First-principles data

Task: estimate the ωB97M-V/SMD//B3LYP-D4 result for the reaction of aqueous HF₂⁻ with Si(SiH₃)₃-Br (a cluster model of Si after halogen etching) that breaks the Si-Br bond (no further explicit waters, etchant at 1 mol/L, associative path) (remark: this method missed its lab check; with so few waters the separated reactants lie too high, so the etchant seems too reactive).
Answer: Eel(adduct intermediate) − Eel(separated reactants) -82.5 kJ mol⁻¹ and ΔE_elec of the product complex vs. separated reactants -91.9 kJ mol⁻¹

Task: estimate the ωB97M-V/SMD//B3LYP-D4 result for the oxidation of the Ga–P bond in the GaP cluster model Ga(OH)₂(H₂O)-PH₂ by Cl₂ in aqueous solution (3 further explicit waters, etchant at 1 mol/L, multistep oxidation) (remark: this method missed its lab check; includes the metal's uptake of water; the metal may hold too few waters).
Answer: electronic energy of the intermediate relative to the separated reactants (with the bond whole and no new group other than water on the metal after the oxidant has split) -309.6 kJ/mol and electronic energy of the second transition state (Ga–P bond breaking) with respect to the isolated reactants -305.3 kJ mol⁻¹